Formula; Symmetry; System; Functional; Remark; Surface energy σ [J m⁻²]
KCsSiH6; F-43m, no. 216; (110) face, d_slab = 5.7 Å; PBEsol+D3(BJ); doubtful: it includes the strain energy of another functional's geometry; 0.3
RhMg2; I4/mmm, no. 139; (110) face, d_slab = 6.7 Å; r2SCAN meta-GGA; -; 1.4
LaNiCu2; P-1; (110) surface, 12.1 Å film; r2SCAN meta-GGA; -; 1.1
Al3FeZr3Si2; P-62m, no. 189; (10-10) face, d_slab = 22.8 Å; DFT (PBEsol); -; 1.7
Ru6TaTi5; Immm, no. 71; (001) face, d_slab = 19.5 Å; r2SCAN+SOC; doubtful: it includes the strain energy of another functional's geometry; 2.7
γ′-Co3Ti; -; (311) face, d_slab = 4.3 Å; r2SCAN meta-GGA; doubtful; 2.5
NbFeSr2O6; P21/c, no. 14; (010) face, d_slab = 5.6 Å; HSE06 hybrid DFT; not the ground state; 0.9
RbCsBr2F2; I4mm, no. 107; (100) face, d_slab = 6.2 Å; HSE06 hybrid DFT; -; 0.3
KAs; P212121; (001) surface, 5.8 Å film; DFT (PBEsol); -; 0.2
ZnHgSSe; R3m, no. 160; (11-20) face, d_slab = 4.0 Å; r2SCAN meta-GGA; -; 0.2
Al5Ni2Co2Ru; P4mm, no. 99; (110) face, d_slab = 4.1 Å; MACE-MPA-0 (machine-learned potential); -; 1.9
Ru2CaO6; P-31m, no. 162; (11-20) face, d_slab = 5.2 Å; MACE-MPA-0 (machine-learned potential); -; 0.6
wolframite-type MoMgO4; -; (110) face, d_slab = 7.2 Å; DFT (PBEsol); -; 0.8
Zn2AgAu2Sr; P-3m1, no. 164; (11-20) face, d_slab = 6.7 Å; SevenNet-l3i5 (machine-learned potential); -; 0.6
AlInN2; Pna21, no. 33; (010) face, d_slab = 10.0 Å; HSE06 hybrid DFT; -; 1.9
Al5AsSb4; Imm2, no. 44; (100) face, d_slab = 4.3 Å; HSE06 hybrid DFT; -; 0.5
ZnAgAu2; P4/mmm, no. 123; (110) face, d_slab = 10.4 Å; DFT (PBEsol); -; 1.1
NbBiO4; C2/c, no. 15; (010) face, d_slab = 11.2 Å; r2SCAN+D3(BJ)-ATM; -; 1.0
GaAlAsSb; Pmm2; (100) surface, 18.8 Å film; WC; doubtful: it includes the strain energy of another functional's geometry; 0.7
ZnAuGe; F-43m, no. 216; (110) face, d_slab = 6.4 Å; r2SCAN meta-GGA; -; 0.8
HfScN2; R-3m, no. 166; (11-20) face, d_slab = 6.3 Å; r2SCAN+SOC; doubtful: it includes the strain energy of another functional's geometry; 3.1
Ir5MoV4; P4/mmm, no. 123; (110) face, d_slab = 5.8 Å; HSE06 hybrid DFT; doubtful: it includes the strain energy of another functional's geometry; 3.4
AlAgLa4; P4/mmm, no. 123; (110) face, d_slab = 8.2 Å; DFT (PBEsol); -; 0.9
PdCuSn; I4/mmm; (001) surface, 13.5 Å film; PET-MAD-S 1.6 (machine-learned potential); -; 0.8